Calculated properties

α-cristobalite SiO2(101) with 4.9 single silanols per nm², band of the symmetric C-H stretch of CH3 bonded to Si (3 modes per cell) at the reacting site before the step O-SiMe3* + Si2Cl6 → O-Si(SiCl3)Cl2* + SiMe3Cl (earlier: SiMe3(NMe2) binds at O-H and loses NMe2 as HNMe2; SiCl3 = trichlorosilyl), 1.6 nm² cell
functional: rev-vdW-DF2
remark: not checked against measurements
infrared intensity (per cell, field normal to the surface): 2.5 km/mol

hydrogen-terminated Si(001) 2×1 surface, band of the rock of SiH2 bonded to two Si (one mode per cell) at the reacting site before the step H* + H* → H2(g) (with both atoms from the first of two neighbouring top atoms that aren't dimerised (SiH-H and SiH-H); each site atom also has an outer H), A_cell = 2.4 nm²
functional: r2SCAN+rVV10
remark: not checked against measurements; less sure, as it couples to atoms that were held
infrared intensity (per cell, field normal to the surface): 0.0 km/mol